Computed values

crystal; system; theory; separation of the boron and chlorine atoms between which the reaction forms a bond [Å]; Mayer bond order (MBO) of the B–Cl bond created during the reaction
reactant-side complex (gas-phase ligand exchange, TaH(CH₃)₃Cl + BH₃ → TaH₂(CH₃)₃ + BH₂Cl); singlet state; ωB97X-D3(BJ); 3.49; 0.00